Computed values

[DFT-PBEsol] Heusler TiCo2Sn (remark: doubtful: the average over energy may be far from the value at the Fermi level itself, and can even change the other way): spin polarization ratio near the Fermi energy = 11.87 %
[DFT-r2SCAN] MnPd2Li (space group Fm-3m), (110) surface, 8.5 Å film: spin polarization ratio near the Fermi energy = -15.87 %, maximum local spin moment = 4.214 Bohr magnetons